Computed values

## hexagonal WC (space group P-6m2), (11-20) top surface, current in that plane and perpendicular to [0001], single crystal with fully diffuse surfaces
r2SCAN + a Boltzmann size-effect model results
remark: not checked against measurements; its bulk resistivity comes from a calculation that missed its lab check
square-wire resistivity at 295 K (5 nm wide): 55.8 μΩ cm
square-wire resistivity at 295 K (10 nm wide): 34.9 μΩ cm
square-wire resistivity at 295 K (20 nm wide): 23.8 μΩ cm

## Al3Ir (space group P63/mmc), (11-20) top surface, current in that plane and perpendicular to [1-100], single crystal with fully diffuse surfaces
r2SCAN + a Boltzmann size-effect model results
remark: not checked against measurements; its bulk resistivity comes from a calculation that missed its lab check; the lattice has imaginary phonons at 295 K in one or more functionals
square-wire resistivity at 295 K (5 nm wide): 95.6 μΩ cm
square-wire resistivity at 295 K (10 nm wide): 69.9 μΩ cm
square-wire resistivity at 295 K (20 nm wide): 53.0 μΩ cm

## cubic InHfCu2 (space group Fm-3m), orientation-averaged, single crystal, diffuse surface scattering (p = 0)
r2SCAN + spin-orbit coupling + a Boltzmann size-effect model results
remark: not checked against measurements; its bulk resistivity comes from a calculation that missed its lab check
square-wire resistivity at 295 K (5 nm wide): 38.2 μΩ cm
square-wire resistivity at 295 K (10 nm wide): 25.3 μΩ cm
square-wire resistivity at 295 K (20 nm wide): 18.8 μΩ cm
square-wire resistivity at 295 K (50 nm wide): 15.2 μΩ cm

## orthorhombic InAu3 (space group Pmmn), averaged over crystal orientations, single-crystalline, specularity p = 0, a axis shorter than b
r2SCAN + spin-orbit coupling + a Boltzmann size-effect model results
remark: not checked against measurements; its bulk resistivity comes from a calculation that missed its lab check
square-wire resistivity at 295 K (5 nm wide): 34.0 μΩ cm
square-wire resistivity at 295 K (10 nm wide): 24.0 μΩ cm
square-wire resistivity at 295 K (20 nm wide): 18.9 μΩ cm
square-wire resistivity at 295 K (50 nm wide): 16.1 μΩ cm

## CsCl-type AlRu, monocrystalline with (111) top facet, current flow in the plane of that facet and normal to [10-1], zero surface specularity
r2SCAN + a Boltzmann size-effect model results
remark: not checked against measurements; its bulk resistivity comes from a calculation that missed its lab check
square-wire resistivity at 295 K (5 nm wide): 18.6 μΩ cm
square-wire resistivity at 295 K (10 nm wide): 12.5 μΩ cm
square-wire resistivity at 295 K (20 nm wide): 9.44 μΩ cm

## cubic Ga2Au (space group Fm-3m), monocrystalline with (001) top facet, current flow in the plane of that facet and normal to [110], zero surface specularity
r2SCAN + a Boltzmann size-effect model results
remark: not checked against measurements; its bulk resistivity comes from a calculation that missed its lab check
square-wire resistivity at 295 K (5 nm wide): 33.0 μΩ cm
square-wire resistivity at 295 K (10 nm wide): 21.2 μΩ cm
square-wire resistivity at 295 K (20 nm wide): 15.4 μΩ cm

## hexagonal RhTe (space group P6_3/mmc), monocrystalline with (0001) top facet, current flow in the plane of that facet and normal to [11-20], zero surface specularity
r2SCAN + a Boltzmann size-effect model results
remark: not checked against measurements; its bulk resistivity comes from a calculation that missed its lab check
square-wire resistivity at 295 K (5 nm wide): 57.0 μΩ cm
square-wire resistivity at 295 K (10 nm wide): 41.9 μΩ cm
square-wire resistivity at 295 K (20 nm wide): 34.6 μΩ cm

## L12 Ru3Nb (space group Pm-3m), monocrystalline with (001) top facet, current flow along [100], zero surface specularity
r2SCAN + a Boltzmann size-effect model results
remark: not checked against measurements; its bulk resistivity comes from a calculation that missed its lab check
square-wire resistivity at 295 K (5 nm wide): 23.1 μΩ cm
square-wire resistivity at 295 K (10 nm wide): 18.0 μΩ cm
square-wire resistivity at 295 K (20 nm wide): 15.4 μΩ cm

## tetragonal Ru2YSi2 (space group I4/mmm), monocrystalline with (110) top facet, current flow in the plane of that facet and normal to [1-11], zero surface specularity
r2SCAN + a Boltzmann size-effect model results
remark: not checked against measurements; its bulk resistivity comes from a calculation that missed its lab check
square-wire resistivity at 295 K (5 nm wide): 43.9 μΩ cm
square-wire resistivity at 295 K (10 nm wide): 29.8 μΩ cm
square-wire resistivity at 295 K (20 nm wide): 22.8 μΩ cm

## tetragonal SnAuCu (space group I4/mmm), monocrystalline with (001) top facet, current flow in the plane of that facet and normal to [100], zero surface specularity
r2SCAN + a Boltzmann size-effect model results
remark: not checked against measurements; its bulk resistivity comes from a calculation that missed its lab check
square-wire resistivity at 295 K (5 nm wide): 28.4 μΩ cm
square-wire resistivity at 295 K (10 nm wide): 18.5 μΩ cm
square-wire resistivity at 295 K (20 nm wide): 13.5 μΩ cm

## B19 MoRh (space group Pmma), averaged over orientations, single crystal with fully diffuse surfaces
RPBE + a Boltzmann size-effect model results
remark: not checked against measurements; its bulk resistivity comes from a calculation that missed its lab check; the lattice has imaginary phonons at 295 K in one or more functionals
square-wire resistivity at 295 K (5 nm wide): 27.3 μΩ cm
square-wire resistivity at 295 K (10 nm wide): 20.1 μΩ cm
square-wire resistivity at 295 K (20 nm wide): 16.6 μΩ cm
square-wire resistivity at 295 K (50 nm wide): 14.5 μΩ cm

## orthorhombic Ni4YSi (space group Cmmm), top-surface normal (101), J ∥ [10-1], single crystal, p = 0, b > a setting
r2SCAN + a Boltzmann size-effect model results
remark: not checked against measurements; its bulk resistivity comes from a calculation that missed its lab check
square-wire resistivity at 295 K (5 nm wide): 45.6 μΩ cm
square-wire resistivity at 295 K (10 nm wide): 31.4 μΩ cm
square-wire resistivity at 295 K (20 nm wide): 24.2 μΩ cm

## tetragonal RhTi2 (space group I4/mmm), monocrystalline with (100) top facet, current flow in the plane of that facet and normal to [010], zero surface specularity
r2SCAN + a Boltzmann size-effect model results
remark: not checked against measurements; its bulk resistivity comes from a calculation that missed its lab check
square-wire resistivity at 295 K (5 nm wide): 74.0 μΩ cm
square-wire resistivity at 295 K (10 nm wide): 44.3 μΩ cm
square-wire resistivity at 295 K (20 nm wide): 29.3 μΩ cm

## Ni3Sb (space group Pmmn), (110) top surface, current along [001], single crystal with fully diffuse surfaces, with the a axis shorter than b
r2SCAN + a Boltzmann size-effect model results
remark: not checked against measurements; its bulk resistivity comes from a calculation that missed its lab check
square-wire resistivity at 295 K (5 nm wide): 29.6 μΩ cm
square-wire resistivity at 295 K (10 nm wide): 20.3 μΩ cm
square-wire resistivity at 295 K (20 nm wide): 15.7 μΩ cm

## tetragonal WSi2 (space group I4/mmm), (101) top surface, current along [010], single crystal with fully diffuse surfaces
r2SCAN + a Boltzmann size-effect model results
remark: not checked against measurements; its bulk resistivity comes from a calculation that missed its lab check
square-wire resistivity at 295 K (5 nm wide): 93.0 μΩ cm
square-wire resistivity at 295 K (10 nm wide): 55.1 μΩ cm
square-wire resistivity at 295 K (20 nm wide): 34.8 μΩ cm

## hexagonal Pd5Ca (space group P6/mmm), monocrystalline with (11-20) top facet, current flow in the plane of that facet and normal to [0001], zero surface specularity
r2SCAN + a Boltzmann size-effect model results
remark: not checked against measurements; its bulk resistivity comes from a calculation that missed its lab check
square-wire resistivity at 295 K (5 nm wide): 41.9 μΩ cm
square-wire resistivity at 295 K (10 nm wide): 31.7 μΩ cm
square-wire resistivity at 295 K (20 nm wide): 26.6 μΩ cm